Calculated properties

A surface Hf atom (bonded to 6 O, and to O of the adsorbate; 1.9 Å below the adsorbate-free surface's top heavy atom; one of 2 alike) beside intact adsorbed tricarbonyl(1,3-cyclohexadiene)ruthenium on hydroxylated monoclinic HfO2(-111), with 2.3 terminal OH and 2.3 bridging OH per nm² (coverage 0.76 per nm²) was studied in HSE06 ΔSCF on r2SCAN+rVV10 geometries (remark: its lab check passed, but had no case like this; less sure for a transition metal in a compound), where its Hf 4f7/2 binding energy shift relative to the substrate peak equals 0.24 eV.